Relaxed structures from a DFT study of the aqueous cleavage of the Si-O bond of Si(C2H5)(CH3)2-OSiH3 (a cluster model of a silylated oxide or low-k film) by HF with H3O⁺; 3 further explicit waters, its parts already together

They can include metastable forms and fragments. Learned potentials proposed many of the starting structures.

The reactants' complex (4 C, 1 F, 24 H, 5 O and 2 Si atoms, charge +1, singlet), relaxed in B3LYP-D4 in a continuum of water:
36
pbc="F F F"
C 1.001 -0.744 -1.872
C 1.188 0.26 -0.724
Si -0.084 1.622 -0.662
C -0.212 2.561 -2.266
C 0.189 2.759 0.784
O -1.578 0.841 -0.41
Si -3.108 1.059 -1.022
F 2.506 -1.312 2.797
O -1.421 -1.132 1.341
O 2.442 -2.769 0.882
O -0.199 -3.171 0.261
O 0.007 -0.403 3.285
H 1.745 -1.556 -1.826
H 0.002 -1.21 -1.842
H 1.104 -0.258 -2.855
H 2.183 0.736 -0.787
H 1.167 -0.259 0.249
H 0.743 3.073 -2.472
H -0.427 1.89 -3.113
H -1.001 3.33 -2.223
H 0.222 2.193 1.729
H -0.618 3.505 0.857
H 1.145 3.297 0.676
H -3.995 0.119 -0.302
H -3.122 0.763 -2.474
H -3.551 2.456 -0.799
H 2.484 -1.923 1.97
H -1.477 -0.387 0.666
H -0.963 -1.922 0.901
H -0.823 -0.81 2.137
H 2.842 -2.338 0.109
H 1.498 -2.935 0.63
H -0.543 -4.02 0.585
H -0.323 -3.192 -0.704
H 0.034 0.564 3.363
H 0.939 -0.683 3.13

The products' complex (4 C, 1 F, 24 H, 5 O and 2 Si atoms, charge +1, singlet), relaxed in B3LYP-D4 in a continuum of water:
36
pbc="F F F"
C -0.229 2.441 -0.913
C 0.34 1.014 -0.905
Si -0.496 -0.202 -2.038
C -0.624 0.369 -3.798
C 0.183 -1.919 -1.863
O 1.42 -1.172 1.931
Si 2.785 -1.671 1.13
F -2.076 -0.294 -1.487
O 1.039 1.448 2.495
O -2.549 -0.445 1.162
O -1.014 -2.304 1.864
O -1.69 1.667 2.25
H -1.296 2.452 -0.641
H -0.137 2.909 -1.906
H 0.301 3.085 -0.192
H 0.296 0.588 0.111
H 1.411 1.023 -1.174
H -1.115 1.353 -3.866
H -1.192 -0.35 -4.409
H 0.387 0.462 -4.23
H 0.112 -2.264 -0.819
H -0.363 -2.632 -2.502
H 1.245 -1.938 -2.158
H 3.002 -0.878 -0.103
H 2.561 -3.094 0.791
H 3.981 -1.541 2.001
H 1.315 -0.21 2.156
H 1.395 1.746 3.348
H 1.467 2.012 1.83
H -0.705 1.626 2.34
H -1.92 -1.228 1.47
H -2.46 -0.368 0.183
H -1.222 -2.639 2.75
H -0.097 -1.924 1.923
H -1.864 2.438 1.687
H -2.191 0.44 1.586
